Calculated properties

Pnma Nb2C (100) deposited on Fd-3m YNi2 (100) / r2SCAN+rVV10 / work of interfacial separation 3.83 J m⁻² / smallest cross-interface atomic separation 2.44 angstrom / contact potential across the interface 0.706 eV